Q: What does rev-vdW-DF2 give for SiI2N(C(CH3)(NCH3))(CH3) adsorbed on Si-terminated CoSi2(111)?
A: The longest Si-I bond length in the adsorbate is 2.58 angstrom.